{"compound": "monoclinic barium selenite", "space_group": "#11", "method": "G0W0 from r²SCAN, before the exciton", "computed G₀W₀ quasiparticle gap (excitonic effects neglected) [eV]": 6.55}
{"compound": "orthorhombic zirconium disulfate", "space_group": "#62", "method": "G0W0 from r²SCAN, before the exciton", "computed G₀W₀ quasiparticle gap (excitonic effects neglected) [eV]": 6.70}